Computed values

r2SCAN gives the (201) surface of HfZr4TiSi4 (P4/m) (ending in 2 Si over 2 Zr) an outer atoms move out from slab middle (Si) of 0.01 Å. DD-RSH-CAM predicts that the point defect Al_Hf in Hf₂N₂S (P3̄m1) has a transition level above valence band (0/-1) of 0.01 eV and a transition level below conduction band (0/-1) of 1.88 eV. r2SCAN gives a disordered solid solution of SrZrₓSn₁₋ₓO₃ (x = 0.375) (I4/mcm) (remark: The cell didn't keep the structure that is given, since the atoms of one kind of site moved 0.33 Å together, so its values are those of a distorted form) a mixing energy of -12.3 meV/atom, an interaction parameter of -0.261 eV per shared site, a density of 6.00 g/cm³ and a volume above Vegard's law of 0.2 %. r²SCAN with HSE06 band edges predicts that the point defect Li_Cd in ordered Mg₀.₅Cd₀.₅SiP₂ (I4̄) (remark: further charges may be stable) has a unpaired electrons (charge 0) of 1 and a unpaired electrons (charge -1) of 0.00.